{"formula": "Hf5CuSb3", "sg": "P6_3/mcm", "xc": "r²SCAN", "electronic density of states near the Fermi level (within about 0.4 eV) [states/eV per atom]": 0.504}
{"formula": "2H-silver", "case": "point defect Sb_Ag, 2.08% Sb doping", "xc": "TM", "electronic density of states near the Fermi level (within about 0.4 eV) [states/eV per atom]": 0.276}
{"formula": "K3TeH", "sg": "Pm-3m", "case": "point defect Bi_Te, 1 out of 8", "xc": "r²SCAN+D4", "net magnetic moment of the simulation cell (spin only) [Bohr magnetons]": 1}
{"formula": "orthorhombic calcium metagermanate perovskite", "case": "point defect Cu_Ca, 1 out of 8", "xc": "r²SCAN+D3(BJ)-ATM", "net magnetic moment of the simulation cell (spin only) [Bohr magnetons]": 1, "largest local spin magnetic moment μ_spin [Bohr magnetons]": 0.673}
{"formula": "(010)-oriented Al3BNP3 surface", "sg": "Cm", "case": "8.7 Å thick", "xc": "r²SCAN+D4", "valence band maximum below the vacuum level [eV]": 5.36}
{"formula": "YCo4Sn6", "sg": "I-42m", "xc": "r²SCAN", "formation energy from the elements [eV atom⁻¹]": -0.14}
{"formula": "Sr4Cu4BiSb3", "sg": "Imm2", "xc": "r²SCAN", "atomic volume [Å³ per atom]": 26.5}
{"formula": "(100)-oriented TiIr2Ga surface", "sg": "I4/mmm", "case": "4.1 Å thick", "xc": "HSE06", "computed VBM–CBM gap [eV]": 0.00}
{"formula": "Ir4Cd3Si", "sg": "Fmmm", "xc": "r²SCAN", "a [Å]": 6.184, "lattice parameter b [Å]": 6.187, "unit-cell edge length c [Å]": 13.02, "volumetric mass density [g/cm3]": 15.13, "mean nearest-neighbour distance [Å]": 2.678, "mean Cd–neighbor distance (8 nearest neighbors) [Å]": 2.761}
{"formula": "Rb3Mn2Br7", "sg": "I4/mmm", "case": "neutral Rb vacancy (12-fold site), 24-atom cell", "xc": "r²SCAN", "remark": "not the ground state", "net magnetic moment of the simulation cell (spin only) [Bohr magnetons]": 19, "largest local spin magnetic moment μ_spin [Bohr magnetons]": 4.491}
{"formula": "W6AgRh17", "sg": "C2", "xc": "r²SCAN", "electronic density of states near the Fermi level (within about 0.4 eV) [states/eV per atom]": 0.680}
{"formula": "Co3Pt2Ni3", "sg": "Pmmm", "xc": "PBEsol", "computed VBM–CBM gap [eV]": 0.00}
{"formula": "Ga2Al2P3As", "sg": "P3m1", "case": "neutral Al vacancy (next to 4 P), 32-atom cell", "xc": "PBEsol+D3", "computed energy separation between the highest filled and lowest empty states [eV]": 0.000}
{"formula": "GaAl4N2P3", "sg": "I-4m2", "xc": "r²SCAN+rVV10", "computed energy separation between the highest filled and lowest empty states [eV]": 0.198}
{"formula": "CaNi4Si2", "sg": "I4/mcm", "xc": "PET-OMat-S (machine-learned potential)", "softest optical mode frequency at q = 0 (negative if unstable) [cm⁻¹]": -34.34}
{"formula": "RbInAs", "sg": "C2/m", "case": "point defect Pb_In, 1 out of 12", "xc": "SCAN+rVV10", "remark": "doubtful: it includes the strain energy of another functional's geometry", "substitutional energy [eV]": 0.89}
{"formula": "La3VAlS7", "sg": "P6_3", "case": "point defect Al_La⁰, 24-atom simulation cell", "xc": "LDA", "remark": "not the ground state; doubtful: the moment doesn't fit the electron count, so bands are partly filled on this k-mesh", "net magnetic moment of the simulation cell (spin only) [Bohr magnetons]": 4.972, "largest local spin magnetic moment μ_spin [Bohr magnetons]": 2.358}
{"formula": "Rb2Na2Cu2SbP", "sg": "Pm", "xc": "r²SCAN", "Hill shear modulus [GPa]": 10.25, "E_Hill [GPa]": 27.18, "VRH Poisson's ratio": 0.327, "polycrystalline P-wave velocity [km/s]": 3.205, "isotropic aggregate VS [km/s]": 1.627, "Debye temperature derived from elastic moduli [K]": 181.8}
{"formula": "BaCaZn2Sn2", "sg": "P-3m1", "case": "neutral Sn-on-Zn antisite, 24-atom cell, from the pure elements", "xc": "PET-OMAD-S (machine-learned potential)", "defect formation enthalpy ΔHf [eV]": 0.32}
{"formula": "TeSO4", "sg": "Ima2", "xc": "r²SCAN", "formation energy from the elements [eV atom⁻¹]": -1.12}
{"formula": "(010)-oriented Sc3Ru2Co surface", "sg": "Cmmm", "case": "13.3 Å thick", "xc": "r²SCAN", "mean nearest-neighbour distance [Å]": 2.693, "z_max − z_min of the slab's atomic positions [Å]": 11.10, "shortest interatomic contact [Å]": 2.672}
{"formula": "(101)-oriented RuRh2Ga3 surface", "sg": "P4/mmm", "case": "8.5 Å thick", "xc": "r²SCAN", "mean nearest-neighbour distance [Å]": 2.495, "z_max − z_min of the slab's atomic positions [Å]": 7.351, "shortest interatomic contact [Å]": 2.449}
{"formula": "niobium trisulfide-I", "sg": "P-1", "case": "point defect Mn_Nb (site 2 of 2), 1 out of 8", "xc": "GAM", "net magnetic moment of the simulation cell (spin only) [Bohr magnetons]": 4, "largest local spin magnetic moment μ_spin [Bohr magnetons]": 3.998}
{"formula": "(100)-oriented ZrNi2Cu surface", "sg": "I4/mmm", "case": "3.8 Å thick", "xc": "BEEF-vdW", "electronic density of states near the Fermi level (within about 0.2 eV) [states/eV per atom]": 1.106}
{"formula": "NbSn2Te2S2Se2", "sg": "Cm", "xc": "rVV10", "atomic volume [Å³ per atom]": 28.0}
{"formula": "Ta2WMo2", "sg": "Fmm2", "xc": "r²SCAN", "electronic density of states near the Fermi level (within about 0.2 eV) [states/eV per atom]": 0.558}
{"formula": "SrAu6Ge", "sg": "R-3m", "case": "(11-20) surface, 13.7 Å film", "xc": "r²SCAN", "electronic density of states near the Fermi level (within about 0.2 eV) [states/eV per atom]": 0.273}
{"formula": "MnIr8", "sg": "I4/mmm", "case": "point defect Fe_Ir (next to 10 Ir and 2 Mn), 1 out of 24", "xc": "PET-OMat-S (machine-learned potential)", "substitutional energy [eV]": 0.03}
{"formula": "(010)-oriented ordered In0.4Al0.6As surface", "sg": "Cm", "case": "6.2 Å thick", "xc": "PET-MAD-S 1.6 (machine-learned potential)", "E_surf [J/m2]": 0.76}
{"formula": "D019 TiCo3", "sg": "P6_3/mmc", "xc": "r²SCAN", "remark": "doubtful", "computed VBM–CBM gap [eV]": 0.00}
{"formula": "B2 ScZn", "sg": "Pm-3m", "case": "(110) surface, 14.0 Å film", "xc": "PBEsol", "computed VBM–CBM gap [eV]": 0.00}
{"formula": "Y2IrNi3", "sg": "R-3m", "case": "Au substituting for Ir, 1 in 4", "xc": "r²SCAN", "electronic density of states near the Fermi level (within about 0.4 eV) [states/eV per atom]": 0.753}